Li2CaMgCl6 (space group R3) by r2SCAN shifted to the HSE06 gap -> long-wavelength refractive index 1.70, high-frequency dielectric constant 2.89, n(589 nm) 1.72, long-wavelength refractive-index anisotropy 0.003, optical birefringence at 589 nm 0.003, reciprocal dispersive power 48
Cs₂S₂O₇ (caesium disulfate) (space group No. 15) by r2SCAN shifted to the HSE06 gap -> long-wavelength refractive index 1.55, high-frequency dielectric constant 2.39, n(589 nm) 1.56, long-wavelength refractive-index anisotropy 0.005, optical birefringence at 589 nm 0.005, reciprocal dispersive power 76
ScAgBaS₃ (space group No. 63) by r2SCAN shifted to the HSE06 gap -> long-wavelength refractive index 2.52, high-frequency dielectric constant 6.37, n(589 nm) 2.73, long-wavelength refractive-index anisotropy 0.101, optical birefringence at 589 nm 0.151, absorption threshold for vertical transitions at α = 1 μm⁻¹ 2.43 eV
CdTlKGeTe₄ (space group No. 23) by r2SCAN+rVV10 shifted to the HSE06 gap -> long-wavelength refractive index 3.07, high-frequency dielectric constant 9.42, n(589 nm) 3.75, long-wavelength refractive-index anisotropy 0.258, optical birefringence at 589 nm 0.611, absorption threshold for vertical transitions at α = 1 μm⁻¹ 1.68 eV
Pb2O(CO3) (space group P212121) by r2SCAN shifted to the HSE06 gap + SOC -> long-wavelength refractive index 2.06, high-frequency dielectric constant 4.25, n(589 nm) 2.13, long-wavelength refractive-index anisotropy 0.135, optical birefringence at 589 nm 0.155, reciprocal dispersive power 21
NbLaBa₂O₆ (space group No. 14) by r2SCAN shifted to the HSE06 gap -> long-wavelength refractive index 2.06, high-frequency dielectric constant 4.24, n(589 nm) 2.11, long-wavelength refractive-index anisotropy 0.018, optical birefringence at 589 nm 0.020, reciprocal dispersive power 31
Li3IBr2 (space group Cc) by r2SCAN+rVV10 shifted to the HSE06 gap -> long-wavelength refractive index 1.73, high-frequency dielectric constant 2.99, n(589 nm) 1.76, long-wavelength refractive-index anisotropy 0.001, optical birefringence at 589 nm 0.001, reciprocal dispersive power 34
Li3PrAs2 (space group P-3m1) by r2SCAN shifted to the HSE06 gap -> long-wavelength refractive index 3.39, high-frequency dielectric constant 11.5, n(589 nm) 3.73, long-wavelength refractive-index anisotropy 0.027, optical birefringence at 589 nm 0.850, absorption threshold for vertical transitions at α = 1 μm⁻¹ 1.29 eV
AlZnAsSe (space group No. 160) by r2SCAN shifted to the HSE06 gap -> long-wavelength refractive index 2.65, high-frequency dielectric constant 7.00, n(589 nm) 2.85, long-wavelength refractive-index anisotropy 0.019, optical birefringence at 589 nm 0.028, absorption threshold for vertical transitions at α = 1 μm⁻¹ 2.56 eV
C₁₀H₈CuN₁₀ (space group No. 14) by r2SCAN+rVV10 shifted to the HSE06 gap -> long-wavelength refractive index 1.72, high-frequency dielectric constant 2.95, n(589 nm) 1.75, long-wavelength refractive-index anisotropy 0.415, optical birefringence at 589 nm 0.448, reciprocal dispersive power 33
Ba₆N₃HBr₂ (space group No. 164) by r2SCAN+rVV10 shifted to the HSE06 gap -> long-wavelength refractive index 2.27, high-frequency dielectric constant 5.15, n(589 nm) 2.50, long-wavelength refractive-index anisotropy 0.001, optical birefringence at 589 nm 0.022, absorption threshold for vertical transitions at α = 1 μm⁻¹ 2.32 eV
Cr₂ZnSrO₈ (space group No. 148) by r2SCAN shifted to the HSE06 gap -> long-wavelength refractive index 2.17, high-frequency dielectric constant 4.71, n(589 nm) 2.26, long-wavelength refractive-index anisotropy 0.055, optical birefringence at 589 nm 0.065, reciprocal dispersive power 17
PaLaN₂Se (space group No. 107) by r2SCAN shifted to the HSE06 gap -> long-wavelength refractive index 2.84, high-frequency dielectric constant 8.06, n(589 nm) 3.11, long-wavelength refractive-index anisotropy 0.197, optical birefringence at 589 nm 0.266, absorption threshold for vertical transitions at α = 1 μm⁻¹ 2.70 eV
GdHCl₂ (space group No. 194) by r2SCAN+rVV10 shifted to the HSE06 gap -> long-wavelength refractive index 1.92, high-frequency dielectric constant 3.68, n(589 nm) 1.95, long-wavelength refractive-index anisotropy 0.110, optical birefringence at 589 nm 0.121, reciprocal dispersive power 39
FrAmP₂O₈ (space group No. 12) by r2SCAN shifted to the HSE06 gap -> long-wavelength refractive index 2.12, high-frequency dielectric constant 4.48, n(589 nm) 2.51, long-wavelength refractive-index anisotropy 0.215, optical birefringence at 589 nm 0.581, absorption threshold for vertical transitions at α = 1 μm⁻¹ 1.55 eV
Cd₂KCs₂Cl₇ (space group No. 139) by r2SCAN+rVV10 shifted to the HSE06 gap -> long-wavelength refractive index 1.72, high-frequency dielectric constant 2.94, n(589 nm) 1.74, long-wavelength refractive-index anisotropy 0.006, optical birefringence at 589 nm 0.006, reciprocal dispersive power 36
YRbS₄ (space group No. 125) by r2SCAN shifted to the HSE06 gap -> long-wavelength refractive index 2.30, high-frequency dielectric constant 5.27, n(589 nm) 2.42, long-wavelength refractive-index anisotropy 0.320, optical birefringence at 589 nm 0.377, absorption threshold for vertical transitions at α = 1 μm⁻¹ 3.21 eV
C₃₂H₂₈CuN₄O₈ (space group No. 2) by r2SCAN+rVV10 shifted to the HSE06 gap -> long-wavelength refractive index 2.08, high-frequency dielectric constant 4.31, n(589 nm) 2.64, long-wavelength refractive-index anisotropy 0.723, optical birefringence at 589 nm 1.468, absorption threshold for vertical transitions at α = 1 μm⁻¹ 2.47 eV
RbNaMgP2O7 (space group Pna21) by r2SCAN shifted to the HSE06 gap -> long-wavelength refractive index 1.50, high-frequency dielectric constant 2.26, n(589 nm) 1.51, long-wavelength refractive-index anisotropy 0.007, optical birefringence at 589 nm 0.007, reciprocal dispersive power 81
PdFeLa₂O₆ (space group No. 12) by r2SCAN+U shifted to the HSE06 gap -> long-wavelength refractive index 2.54, high-frequency dielectric constant 6.45, n(589 nm) 2.94, long-wavelength refractive-index anisotropy 0.152, optical birefringence at 589 nm 0.353, absorption threshold for vertical transitions at α = 1 μm⁻¹ 1.95 eV
AgInTeS (space group I212121) by r2SCAN+rVV10 shifted to the HSE06 gap -> long-wavelength refractive index 2.78, high-frequency dielectric constant 7.70, n(589 nm) 3.05, long-wavelength refractive-index anisotropy 0.020, optical birefringence at 589 nm 0.095, absorption threshold for vertical transitions at α = 1 μm⁻¹ 1.24 eV
SnPbIBr₃ (space group No. 63) by r2SCAN shifted to the HSE06 gap + SOC -> long-wavelength refractive index 2.34, high-frequency dielectric constant 5.47, n(589 nm) 2.60, long-wavelength refractive-index anisotropy 0.081, optical birefringence at 589 nm 0.198, absorption threshold for vertical transitions at α = 1 μm⁻¹ 2.15 eV
AlHg₂TlCl₄ (space group No. 1) by r2SCAN+rVV10 shifted to the HSE06 gap -> long-wavelength refractive index 2.23, high-frequency dielectric constant 4.97, n(589 nm) 2.51, long-wavelength refractive-index anisotropy 0.322, optical birefringence at 589 nm 0.687, absorption threshold for vertical transitions at α = 1 μm⁻¹ 2.48 eV
BiErK₂Se₄ (space group No. 10) by r2SCAN+rVV10 shifted to the HSE06 gap -> long-wavelength refractive index 2.60, high-frequency dielectric constant 6.77, n(589 nm) 2.87, long-wavelength refractive-index anisotropy 0.233, optical birefringence at 589 nm 0.352, absorption threshold for vertical transitions at α = 1 μm⁻¹ 2.76 eV
ReLiCsCl₆ (space group No. 149) by r2SCAN+rVV10 shifted to the HSE06 gap -> long-wavelength refractive index 1.75, high-frequency dielectric constant 3.08, n(589 nm) 1.80, long-wavelength refractive-index anisotropy 0.004, optical birefringence at 589 nm 0.012, reciprocal dispersive power 22
BeGdRbTe₃ (space group No. 63) by r2SCAN+rVV10 shifted to the HSE06 gap -> long-wavelength refractive index 2.51, high-frequency dielectric constant 6.30, n(589 nm) 2.87, long-wavelength refractive-index anisotropy 0.185, optical birefringence at 589 nm 0.542, absorption threshold for vertical transitions at α = 1 μm⁻¹ 2.14 eV
La2Ti3O9 (space group C2/m) by r2SCAN shifted to the HSE06 gap -> long-wavelength refractive index 2.27, high-frequency dielectric constant 5.14, n(589 nm) 2.35, long-wavelength refractive-index anisotropy 0.006, optical birefringence at 589 nm 0.008, reciprocal dispersive power 21
ZrCrAgSe₄ (space group No. 74) by r2SCAN shifted to the HSE06 gap -> long-wavelength refractive index 3.25, high-frequency dielectric constant 10.6, n(589 nm) 3.60, long-wavelength refractive-index anisotropy 0.085, optical birefringence at 589 nm 0.446, absorption threshold for vertical transitions at α = 1 μm⁻¹ 1.06 eV
Sn₂SeS₃ (space group No. 6) by r2SCAN+rVV10 shifted to the HSE06 gap -> long-wavelength refractive index 2.75, high-frequency dielectric constant 7.57, n(589 nm) 3.05, long-wavelength refractive-index anisotropy 0.120, optical birefringence at 589 nm 0.088, absorption threshold for vertical transitions at α = 1 μm⁻¹ 2.32 eV
HfNI (space group R-3m) by r2SCAN shifted to the HSE06 gap + SOC -> long-wavelength refractive index 2.57, high-frequency dielectric constant 6.59, n(589 nm) 2.71, long-wavelength refractive-index anisotropy 0.033, optical birefringence at 589 nm 0.013, absorption threshold for vertical transitions at α = 1 μm⁻¹ 2.80 eV
CoGa₂S₄ (cobalt thiogallate) (space group No. 121) by r2SCAN shifted to the HSE06 gap -> long-wavelength refractive index 2.32, high-frequency dielectric constant 5.39, n(589 nm) 2.43, long-wavelength refractive-index anisotropy 0.079, optical birefringence at 589 nm 0.105, reciprocal dispersive power 16
ReCs₃F₈ (space group No. 186) by r2SCAN shifted to the HSE06 gap -> long-wavelength refractive index 1.55, high-frequency dielectric constant 2.40, n(589 nm) 1.56, long-wavelength refractive-index anisotropy 0.011, optical birefringence at 589 nm 0.011, reciprocal dispersive power 67